Relaxed structures from a DFT study of Sn on Ga's site at the perfect screw dislocation in GaAs (F-43m)

They can include metastable forms and reference structures, such as a clean host or a free molecule. Learned potentials proposed many of the starting structures, and made any amorphous part.

The defect in the dipole's cell (As288Ga287Sn, charge -1), relaxed in r2SCAN:
576
Lattice="21.2493 -19.6576 2.0034 20.655 19.6576 -2.0062 0 0 16.0337" pbc="T T T"
Ga 30.108 10.233 -0.967
As 13.844 9.347 -0.756
As 27.777 9.467 -0.756
Ga 13.84 6.894 -0.682
As 25.469 6.179 -0.564
Ga 16.158 10.179 -0.597
Ga 23.126 10.261 -0.567
As 16.158 12.632 -0.56
Ga 25.43 13.563 -0.59
As 18.512 6.121 -0.507
Ga 20.823 6.964 -0.49
As 20.813 9.419 -0.529
As 23.117 12.718 -0.504
Ga 18.464 13.476 -0.468
Ga 18.54 3.669 -0.365
As 18.443 15.93 -0.321
Ga 20.739 16.786 -0.288
Ga 40.719 0.399 0.031
As 20.658 19.235 -0.022
Ga 33.781 0.296 0.087
Ga 5.787 0.486 0.117
Ga 29.985 0.547 0.21
As 25.705 -3.654 0.373
Ga 14.121 -2.955 0.381
Ga 28.024 -2.813 0.439
As 5.687 2.925 0.387
Ga 35.986 3.621 0.455
Ga 8.002 3.7 0.619
As 11.852 -3.881 0.696
As 33.693 2.756 0.656
As 8.01 6.165 0.73
As 30.417 -6.928 0.821
Ga 11.811 -6.297 0.777
Ga 31.294 6.954 0.908
As 10.339 9.404 0.973
As 31.293 9.414 0.989
As 9.46 -6.968 1.125
Ga 10.331 6.944 1.057
Ga 32.732 -6.133 1.19
As 32.723 -3.66 1.242
As 28.937 6.279 1.221
Ga 12.673 10.172 1.205
As 12.726 2.783 1.327
Ga 28.942 3.859 1.287
Ga 26.615 10.287 1.29
As 15.021 6.084 1.365
Ga 24.303 6.998 1.446
As 17.329 9.373 1.423
As 24.297 9.455 1.422
As 26.616 12.748 1.365
Ga 14.992 13.439 1.438
Ga 7.041 -2.765 1.532
Ga 15.031 3.63 1.514
As 21.991 6.155 1.523
Ga 17.334 6.919 1.473
Ga 19.64 10.215 1.476
As 19.631 12.669 1.527
Ga 21.938 13.515 1.525
As 4.741 -3.636 1.589
Ga 35.046 -2.933 1.603
As 26.661 2.915 1.585
As 10.709 -0.568 1.661
As 19.708 2.849 1.676
Ga 22.011 3.7 1.659
As 21.905 15.967 1.685
Ga 12.943 0.369 1.915
Ga 26.572 0.445 1.868
As 17.495 -0.455 2.017
As 34.994 -0.493 2.033
As 24.314 -0.4 1.972
Ga 2.279 0.44 2.01
Ga 19.787 0.402 1.958
As 6.957 -0.331 2.099
Ga 37.279 0.377 2.055
As 20.004 -16.807 2.301
Ga 22.305 -15.953 2.313
As 22.196 -3.692 2.281
Ga 17.569 -2.905 2.27
Ga 24.5 -2.841 2.311
As 22.284 -13.498 2.448
As 19.924 -6.987 2.441
Ga 22.234 -6.145 2.439
As 15.268 -3.752 2.403
As 37.184 2.82 2.406
Ga 4.532 3.732 2.409
Ga 17.63 -12.738 2.5
Ga 24.595 -12.66 2.517
As 17.623 -10.28 2.548
As 24.595 -10.202 2.544
Ga 19.936 -9.442 2.493
Ga 15.28 -6.206 2.541
As 15.319 -13.572 2.605
As 26.915 -6.9 2.597
As 29.273 -3.616 2.595
Ga 10.611 -2.913 2.616
Ga 26.91 -9.356 2.673
As 9.174 3.013 2.72
Ga 12.967 -9.476 2.765
As 12.969 -7.026 2.778
Ga 29.25 -6.09 2.769
Ga 32.534 3.679 2.75
Sn 29.997 0.606 2.938
As 32.484 6.135 2.856
Ga 30.113 10.252 3.045
Ga 9.074 0.609 3.069
As 11.524 6.106 3.13
As 33.93 -7.038 3.191
Ga 8.289 -6.097 3.193
Ga 11.523 3.641 3.226
Ga 31.6 -2.951 3.308
As 30.143 3.172 3.294
Ga 13.847 6.905 3.328
Ga 27.769 7.037 3.273
As 13.843 9.358 3.254
As 27.778 9.486 3.271
As 8.315 -3.627 3.367
As 25.462 6.193 3.448
Ga 16.16 10.18 3.412
Ga 23.122 10.254 3.443
Ga 25.427 13.553 3.412
As 18.504 6.11 3.502
Ga 20.816 6.956 3.518
As 20.81 9.411 3.479
As 16.158 12.632 3.451
As 23.115 12.71 3.503
Ga 18.465 13.477 3.542
As 36.238 -3.768 3.582
As 16.216 2.809 3.581
Ga 18.528 3.655 3.646
Ga 25.476 3.738 3.568
Ga 38.533 -2.91 3.708
Ga 3.546 -2.83 3.653
As 23.174 2.891 3.684
As 18.442 15.931 3.693
Ga 20.737 16.788 3.726
As 27.754 -0.381 3.925
As 38.491 -0.46 3.992
As 3.387 -0.392 3.996
As 20.939 -0.426 3.988
Ga 16.259 0.371 3.962
Ga 23.209 0.442 3.955
Ga 40.77 0.4 4.029
As 20.656 19.236 4.016
As 13.932 -0.482 4.067
Ga 5.652 0.441 4.079
Ga 33.945 0.372 4.116
As 23.479 -16.769 4.293
Ga 18.833 -15.996 4.343
As 18.733 -3.728 4.289
Ga 21.032 -2.875 4.255
Ga 18.761 -6.181 4.439
As 25.681 -3.65 4.384
Ga 14.077 -2.926 4.389
As 31.736 -0.643 4.399
As 5.708 2.908 4.397
As 18.805 -13.539 4.483
As 25.761 -13.473 4.528
Ga 21.115 -12.697 4.463
As 21.105 -10.241 4.5
Ga 23.42 -9.402 4.532
As 16.453 -7.018 4.531
As 23.407 -6.946 4.471
Ga 27.997 -2.821 4.459
Ga 35.996 3.63 4.474
Ga 16.461 -9.472 4.57
Ga 25.723 -6.108 4.558
Ga 14.157 -12.749 4.653
Ga 28.075 -12.652 4.696
As 14.15 -10.299 4.722
As 28.078 -10.201 4.7
As 11.744 -3.661 4.683
As 33.687 2.789 4.666
Ga 7.995 3.833 4.679
As 30.418 -6.97 4.838
Ga 11.76 -6.145 4.779
As 7.987 6.253 4.754
Ga 30.407 -9.424 4.927
Ga 31.283 6.951 4.926
As 10.342 9.405 4.985
As 31.288 9.411 4.996
As 9.452 -6.942 5.142
Ga 10.334 6.952 5.064
Ga 32.775 -6.308 5.19
As 28.941 6.22 5.245
Ga 12.678 10.156 5.236
As 32.816 -3.892 5.254
Ga 26.601 10.3 5.304
As 12.719 2.735 5.367
Ga 28.917 3.772 5.381
As 15.013 6.069 5.378
As 17.327 9.369 5.432
As 24.291 9.453 5.434
As 26.599 12.75 5.381
Ga 7.061 -2.807 5.507
Ga 15.028 3.607 5.535
As 21.984 6.157 5.533
Ga 17.33 6.912 5.484
Ga 24.294 6.997 5.461
Ga 19.641 10.213 5.485
As 19.635 12.669 5.536
Ga 14.992 13.434 5.452
Ga 21.945 13.518 5.534
As 4.747 -3.652 5.59
Ga 35.086 -2.964 5.6
As 26.622 2.929 5.59
Ga 9.038 0.558 5.675
As 19.705 2.849 5.684
Ga 22.007 3.704 5.67
As 21.916 15.973 5.691
Ga 19.768 0.4 5.942
Ga 26.651 0.487 5.904
As 17.489 -0.463 5.967
As 35.138 -0.518 6.004
As 6.831 -0.386 6.03
As 24.369 -0.384 5.984
Ga 37.381 0.366 6.049
Ga 12.848 0.33 6.131
Ga 2.287 0.438 6.062
As 20.013 -16.809 6.311
Ga 22.311 -15.96 6.32
As 22.197 -3.687 6.296
Ga 17.559 -2.91 6.267
Ga 24.499 -2.829 6.333
As 15.26 -3.76 6.385
As 37.195 2.805 6.411
Ga 4.529 3.729 6.394
As 22.288 -13.505 6.456
Ga 17.632 -12.736 6.513
Ga 24.598 -12.664 6.528
Ga 19.936 -9.44 6.506
As 19.924 -6.984 6.455
Ga 15.277 -6.213 6.537
Ga 22.235 -6.142 6.453
As 15.319 -13.567 6.624
As 17.624 -10.278 6.562
As 24.589 -10.21 6.552
As 26.9 -6.933 6.6
As 29.225 -3.667 6.581
Ga 12.962 -9.478 6.743
Ga 26.908 -9.389 6.676
As 12.959 -7.023 6.727
As 9.169 2.871 6.654
Ga 29.226 -6.125 6.772
Ga 10.61 -3.012 6.83
Ga 32.439 3.636 6.798
As 32.46 6.104 6.864
As 31.651 -0.594 6.976
Ga 31.575 -3.036 7.14
As 10.694 -0.587 7.085
As 11.508 6.103 7.137
Ga 30.106 10.24 7.057
As 33.935 -7.064 7.242
Ga 8.269 -6.104 7.216
Ga 11.479 3.642 7.203
As 30.108 2.912 7.299
Ga 13.841 6.889 7.341
Ga 27.76 7.046 7.266
As 13.844 9.34 7.273
As 27.771 9.487 7.272
As 8.272 -3.647 7.408
Ga 16.158 10.175 7.422
Ga 25.43 13.563 7.432
As 18.512 6.121 7.514
As 25.459 6.19 7.458
Ga 20.822 6.964 7.532
As 20.813 9.419 7.492
Ga 23.125 10.262 7.455
As 16.157 12.628 7.463
As 23.117 12.719 7.517
Ga 18.464 13.474 7.55
As 36.235 -3.774 7.606
As 16.24 2.814 7.6
Ga 25.473 3.734 7.607
Ga 38.526 -2.915 7.723
Ga 3.562 -2.824 7.657
As 23.168 2.889 7.695
Ga 18.539 3.669 7.657
As 18.442 15.926 7.702
Ga 20.738 16.783 7.731
As 27.738 -0.409 7.93
Ga 33.804 0.301 7.944
Ga 23.195 0.437 7.949
As 38.461 -0.47 8.041
As 3.49 -0.381 8.018
As 20.907 -0.423 7.991
Ga 16.424 0.379 7.969
As 20.658 19.231 8.006
As 14.183 -0.504 8.056
Ga 40.735 0.396 8.056
Ga 5.791 0.485 8.137
Ga 29.923 0.602 8.207
As 23.475 -16.768 8.309
As 18.718 -3.723 8.297
Ga 21.02 -2.871 8.264
Ga 18.837 -15.995 8.352
Ga 18.75 -6.179 8.449
As 25.682 -3.663 8.387
Ga 14.121 -2.954 8.4
As 5.688 2.925 8.407
As 18.808 -13.542 8.491
As 25.763 -13.474 8.541
Ga 21.116 -12.7 8.469
As 21.106 -10.245 8.508
Ga 23.418 -9.406 8.542
As 16.438 -7.016 8.542
As 23.405 -6.953 8.48
Ga 27.998 -2.833 8.477
Ga 35.969 3.597 8.47
Ga 16.446 -9.474 8.581
Ga 25.72 -6.116 8.564
As 33.661 2.726 8.647
Ga 8.003 3.7 8.638
Ga 14.131 -12.75 8.667
Ga 28.07 -12.634 8.741
As 14.125 -10.285 8.73
As 28.075 -10.188 8.726
As 11.853 -3.879 8.715
As 8.01 6.165 8.749
As 30.405 -6.965 8.844
Ga 11.812 -6.295 8.797
Ga 30.409 -9.42 8.938
Ga 31.288 6.952 8.936
As 10.337 9.405 8.996
As 31.292 9.412 9.008
As 9.46 -6.963 9.144
Ga 10.33 6.946 9.078
Ga 32.733 -6.209 9.181
As 32.745 -3.764 9.208
As 28.937 6.26 9.233
Ga 12.668 10.183 9.229
As 12.725 2.785 9.347
Ga 28.953 3.835 9.311
Ga 26.614 10.29 9.321
As 15.019 6.089 9.391
As 17.327 9.376 9.445
As 24.296 9.458 9.444
As 26.616 12.75 9.39
Ga 14.979 13.453 9.45
Ga 15.03 3.633 9.537
As 21.99 6.156 9.545
Ga 17.333 6.922 9.494
Ga 24.301 7.002 9.472
Ga 19.638 10.217 9.496
As 19.627 12.671 9.549
Ga 21.935 13.515 9.546
As 4.741 -3.636 9.61
Ga 35.041 -2.939 9.595
Ga 7.041 -2.765 9.552
As 26.662 2.902 9.585
As 10.709 -0.567 9.68
As 19.709 2.849 9.698
Ga 22.012 3.7 9.685
As 21.901 15.967 9.706
Ga 12.942 0.37 9.934
Ga 26.606 0.429 9.909
As 17.494 -0.455 10.041
As 34.896 -0.509 9.986
As 24.332 -0.398 9.987
Ga 2.278 0.439 10.033
Ga 19.785 0.402 9.989
Ga 37.206 0.351 10.042
As 6.959 -0.33 10.12
As 20.004 -16.811 10.325
Ga 22.305 -15.956 10.334
As 22.196 -3.694 10.299
Ga 17.568 -2.906 10.291
Ga 24.501 -2.838 10.336
As 15.268 -3.753 10.422
As 37.155 2.797 10.425
Ga 4.532 3.734 10.428
As 22.281 -13.502 10.467
Ga 17.621 -12.75 10.518
Ga 24.591 -12.664 10.536
Ga 19.931 -9.448 10.512
As 19.921 -6.991 10.459
Ga 22.231 -6.146 10.459
As 15.306 -13.591 10.621
As 17.618 -10.29 10.566
As 24.589 -10.208 10.562
As 26.903 -6.915 10.61
Ga 15.279 -6.207 10.56
As 29.261 -3.647 10.569
Ga 10.612 -2.911 10.635
Ga 26.901 -9.364 10.69
Ga 30.109 0.582 10.707
As 9.175 3.015 10.739
Ga 12.966 -9.479 10.786
As 12.969 -7.028 10.796
Ga 29.23 -6.097 10.778
Ga 32.47 3.629 10.788
As 32.477 6.098 10.866
Ga 31.594 -2.866 11.148
Ga 9.076 0.611 11.089
Ga 30.114 10.245 11.066
As 33.916 -7.027 11.222
Ga 8.29 -6.097 11.214
As 30.131 2.972 11.238
Ga 11.523 3.645 11.245
As 11.524 6.112 11.151
Ga 27.785 7.009 11.296
As 13.835 9.378 11.281
As 27.784 9.467 11.292
As 8.316 -3.626 11.386
Ga 13.843 6.92 11.351
Ga 16.154 10.193 11.43
Ga 25.425 13.555 11.432
As 18.505 6.111 11.521
As 25.47 6.186 11.464
Ga 20.816 6.957 11.538
As 20.809 9.413 11.498
Ga 23.121 10.255 11.463
As 16.145 12.646 11.468
As 23.114 12.71 11.522
As 36.213 -3.755 11.599
As 16.217 2.809 11.6
Ga 25.495 3.729 11.575
Ga 18.454 13.486 11.559
Ga 38.51 -2.908 11.721
Ga 3.543 -2.831 11.673
As 23.189 2.886 11.702
Ga 18.528 3.656 11.666
As 18.424 15.94 11.71
Ga 20.723 16.791 11.742
As 27.957 -0.308 11.846
As 38.438 -0.46 11.994
As 3.387 -0.392 12.017
As 20.959 -0.425 12.011
Ga 16.257 0.37 11.983
Ga 23.24 0.435 11.977
Ga 40.728 0.397 12.038
As 20.636 19.24 12.023
As 31.513 -0.686 12.12
As 13.931 -0.483 12.086
Ga 33.735 0.256 12.111
Ga 5.652 0.443 12.098
As 23.479 -16.77 12.313
As 18.737 -3.729 12.308
Ga 21.038 -2.875 12.275
Ga 18.808 -16.009 12.36
As 25.721 -3.629 12.388
Ga 14.077 -2.927 12.407
Ga 28.038 -2.738 12.423
As 5.71 2.911 12.415
As 18.795 -13.55 12.501
As 25.763 -13.47 12.546
Ga 21.107 -12.701 12.48
As 21.104 -10.243 12.518
Ga 23.42 -9.397 12.55
As 16.453 -7.024 12.549
As 23.416 -6.939 12.487
Ga 18.761 -6.183 12.457
Ga 35.945 3.597 12.495
Ga 16.456 -9.48 12.588
Ga 25.733 -6.087 12.57
Ga 14.143 -12.768 12.673
Ga 28.076 -12.645 12.714
As 14.145 -10.314 12.738
As 28.08 -10.193 12.716
As 11.744 -3.663 12.7
As 33.647 2.723 12.679
Ga 7.997 3.839 12.697
Ga 11.759 -6.148 12.797
As 7.989 6.261 12.771
Ga 30.406 -9.398 12.944
As 30.418 -6.945 12.85
Ga 31.29 6.927 12.938
As 10.341 9.425 13.001
As 31.289 9.393 13.012
Ga 10.335 6.967 13.081
As 9.452 -6.947 13.16
Ga 32.762 -6.213 13.207
As 32.764 -3.797 13.221
As 28.967 6.148 13.249
Ga 28.973 3.672 13.347
Ga 12.667 10.203 13.258
Ga 26.605 10.292 13.318
As 12.719 2.735 13.383
As 15.013 6.072 13.393
As 17.326 9.374 13.446
As 24.294 9.448 13.449
As 26.601 12.744 13.396
Ga 7.06 -2.807 13.525
As 21.988 6.155 13.549
Ga 17.328 6.916 13.499
Ga 24.3 6.99 13.475
Ga 19.638 10.218 13.501
As 19.631 12.674 13.55
Ga 14.981 13.457 13.472
Ga 21.941 13.521 13.549
As 4.746 -3.651 13.609
Ga 35.039 -2.932 13.614
As 26.649 2.918 13.596
Ga 15.027 3.609 13.551
Ga 9.039 0.559 13.693
As 19.712 2.848 13.7
Ga 22.017 3.701 13.682
As 21.912 15.977 13.704
Ga 26.762 0.472 13.827
As 17.494 -0.464 13.983
As 35.042 -0.497 14.034
As 6.832 -0.386 14.048
As 24.448 -0.381 13.991
Ga 19.776 0.399 13.956
Ga 12.846 0.329 14.148
Ga 37.298 0.349 14.051
Ga 2.273 0.44 14.074
As 19.999 -16.811 14.326
Ga 22.301 -15.961 14.335
As 22.217 -3.683 14.311
Ga 17.56 -2.911 14.283
Ga 24.526 -2.826 14.334
As 15.261 -3.763 14.402
As 37.178 2.798 14.425
Ga 4.528 3.733 14.408
As 22.286 -13.504 14.472
Ga 17.617 -12.747 14.53
Ga 24.598 -12.657 14.543
Ga 19.933 -9.442 14.523
As 19.928 -6.985 14.472
Ga 22.241 -6.139 14.468
As 15.304 -13.59 14.641
As 17.62 -10.286 14.579
As 24.595 -10.202 14.568
As 26.917 -6.909 14.613
Ga 15.276 -6.217 14.553
As 29.266 -3.601 14.576
Ga 26.915 -9.368 14.69
As 12.959 -7.029 14.743
As 9.169 2.873 14.67
Ga 12.96 -9.486 14.758
Ga 29.241 -6.062 14.778
Ga 10.609 -3.013 14.846
Ga 32.451 3.597 14.813
As 32.462 6.08 14.882
Ga 31.599 -2.85 15.149
As 10.693 -0.587 15.102
As 31.758 -0.437 15.081
As 11.508 6.106 15.15
Ga 8.268 -6.106 15.231
Ga 11.479 3.644 15.218
As 33.914 -7.005 15.264
Ga 27.777 7.018 15.258
As 8.272 -3.649 15.424
As 30.115 2.889 15.368
As 36.213 -3.752 15.621
As 16.241 2.812 15.612
Ga 25.491 3.722 15.608
Ga 38.507 -2.905 15.745
Ga 3.558 -2.821 15.672
As 23.18 2.887 15.707
Ga 23.225 0.435 15.938
As 38.438 -0.457 16.041
As 3.485 -0.378 16.027
As 20.929 -0.421 15.998
As 27.772 -0.391 15.97
Ga 16.423 0.377 15.981
As 14.182 -0.506 16.07
As 23.472 -16.766 16.322
As 18.724 -3.722 16.311
Ga 21.028 -2.87 16.273
Ga 18.818 -15.999 16.366
As 18.805 -13.543 16.506
Ga 21.114 -12.699 16.484
As 21.109 -10.243 16.524
As 23.415 -6.947 16.496
Ga 18.752 -6.178 16.463
As 25.766 -13.468 16.556
Ga 16.445 -9.475 16.596
Ga 23.422 -9.401 16.557
As 16.44 -7.017 16.557
Ga 25.732 -6.108 16.576
Ga 14.126 -12.756 16.682
As 14.124 -10.289 16.746
As 28.081 -10.173 16.741
Ga 28.073 -12.623 16.756
Ga 30.414 -9.392 16.954
